DFT results

Calculations on the elementary step CH3OH* → CH3* + OH* over Rh(211) at a (Cp) precoverage of 1.7 per nm² (supercell area of 1.78 nm²) with optB88-vdW//rev-vdW-DF2 (remark: the same calculation in rev-vdW-DF2 missed its lab check on clean surfaces' barriers; the layer rearranges into a higher form than its reference, and a lower one may exist; the search may have missed a lower arrangement of the layer; the clean surface's cell may differ in width) yield an energy of the transition state less that on the clean surface, both relative to the gas of 0.41 eV.
With optB88-vdW//rev-vdW-DF2, we obtain for the reaction Ir(CH2CHCH2)3* → Ir(CH2CHCH2)2* + CH2CHCH2* on Ir(111) precovered with 3.7 CH3C per nm² (1.61 nm² cell) (remark: the same calculation in rev-vdW-DF2 missed its lab check on clean surfaces' barriers; it binds differently on the clean surface; the clean surface's cell may differ in width; the clean surface's value is doubtful) an energy of the transition state less that on the clean surface, both relative to the gas of 1.41 eV.
Calculations on the reaction (CH3)2NNH2* → N(CH3)2* + NH2* on Ru(0001) precovered with 1.3 PhEt per nm² (1.59 nm² cell, PhEt: ethylbenzene) with r2SCAN+rVV10//rev-vdW-DF2 (remark: the same calculation in rev-vdW-DF2 missed its lab check on clean surfaces' barriers; the clean surface's cell may differ in width) yield an energy of the transition state less that on the clean surface, both relative to the gas of 0.42 eV.
Calculations on the reaction of adsorbed BH3 with adsorbed Cl to give adsorbed BH2 and adsorbed HCl on Mo(321) pre-covered with 7.2 Cl atoms per nm² (supercell area of 1.11 nm²) with r2SCAN+rVV10//rev-vdW-DF2 (remark: the same calculation in rev-vdW-DF2 missed its lab check on clean surfaces' barriers; the layer rearranges into a higher form than its reference, and a lower one may exist; it binds differently on the clean surface) yield an energy of the transition state less that on the clean surface, both relative to the gas of 0.61 eV.